formula  system  theory  remark  result
α-Al2O3  ruthenium interstitial defect, charge 0, spin 1, about S6 symmetry, nucleus: O with 4 Al at 1.86 to 2.13 Å and 1 Ru at 2.22 Å, 2.22 Å from the atom with the most spin, mean of 6 alike  r2SCAN on HSE06 geometries  the ground state is unsure; in a test radical the isotropic part was over 25% off the all-electron value  ¹⁷O hyperfine coupling (A_xx + A_yy + A_zz)/3 -38.5 MHz; ¹⁷O anisotropic HFCC A_aniso (A∥ = A_iso + 2A_aniso) -5.90 MHz
baddeleyite-type HfO2  silicon–scandium defect pair (Si_Hf–Sc_Hf), charge -2, spin 1/2, about C1 symmetry, nucleus: O with 3 Hf at 2.07 to 2.13 Å, 2.8 Å from the atom with the most spin  HSE06 hybrid DFT  -  ¹⁷O hyperfine coupling (A_xx + A_yy + A_zz)/3 -42.2 MHz; ¹⁷O anisotropic HFCC A_aniso (A∥ = A_iso + 2A_aniso) -4.18 MHz; ¹⁷O quadrupole coupling constant 1.01 MHz; EFG asymmetry parameter η 0.46; net unpaired spin inside the atomic Voronoi polyhedron 0.049 electrons; s contribution to the site's PAW-sphere spin magnetisation 0.005 electrons